Simulation summary

- amorphous GaZnO_x (Ga/Zn = 5/1), O atom (bonded to 2 Ga and 1 Zn at 1.85 to 2.04 Å), defect-free, quenched sample 1: DFT-r2SCAN (remark: such values missed their lab check; a learned potential made the glass) ¹⁷O quadrupole coupling constant (C_Q) 5.09 MHz, asymmetry parameter η of the electric field gradient tensor 0.75
- low-density a-InGaZnO$_{4}$ model with ρ = 5.53 g·cm⁻³, O atom (bonded to 3 In and 1 Ga; to 3 In without the defect; 3.59 Å from the defect) at interstitial H (charge -1; as H on metal; nearest metals Zn at 1.6 Å, Zn at 1.7 Å, In at 3.2 Å, In at 3.4 Å and Zn at 3.4 Å): LAK on r2SCAN geometries (remark: such values missed their lab check; a learned potential made the glass; usually not the lowest form at this charge) ¹⁷O quadrupole coupling constant (C_Q) -3.21 MHz
- amorphous InGaO_x (In/Ga = 1/1), O atom (bonded to 2 In; 3.77 Å from the defect) at an O vacancy holding one H (charge -1; as H on metal; the missing O was bonded to 3 In; nearest metals In at 1.6 Å, In at 2.1 Å, Ga at 3.1 Å, In at 3.5 Å and In at 3.6 Å): DFT-r2SCAN (remark: such values missed their lab check; a learned potential made the glass; it may ionize in a larger cell; metals trap two of the electrons, and in HSE06 such forms are almost never as stable as charge +1) ¹⁷O quadrupole coupling constant (C_Q) 5.59 MHz, asymmetry parameter η of the electric field gradient tensor 0.77
- amorphous InZnO_x (In/Zn = 5/1), O atom (neighbours In at 2.06 Å (which has 5 O), In at 2.16 Å (5 O), In at 2.32 Å (6 O); 2.36 Å from the defect) at an O vacancy (charge +2; the missing O was bonded to 4 In; nearest metals In at 2.1 Å, In at 2.2 Å, In at 2.4 Å, In at 2.8 Å and In at 3.6 Å): HSE06 on r2SCAN geometries (remark: such values missed their lab check; a learned potential made the glass; the sign means little, as η is near 1) ¹⁷O quadrupole coupling constant (C_Q) 5.43 MHz, asymmetry parameter η of the electric field gradient tensor 0.91